Computed values

At the DFT (PBEsol) level, CoPtPdNi (Pm) (-0.5% biaxial strain in the (001) plane) shows a density of states within about 0.2 eV of the Fermi energy of 1.245 states/eV per atom, a degree of spin polarisation around EF of -63.23 %, a highest spin moment of any atom of 1.889 μ_B, an E_strain of 0.592 meV per atom and a half-trace of the in-plane stress tensor (compression negative) of -1.492 GPa.

According to GW (G0W0@PBEsol), Mg4Se3Te (P3m1) has a theoretical minimum direct band gap of 2.910 eV.

At the PET-OMat-S (machine-learned potential) level, Fe3Co2Ni (P4/mmm, no. 123) shows an E_f of -0.01 eV/atom.

At the rev-vdW-DF2 level, TiVGe4 (F222, no. 22) (+1.6% uniaxial deformation along [100], cell otherwise fixed) shows a theoretical VBM–CBM gap of 0.00 eV.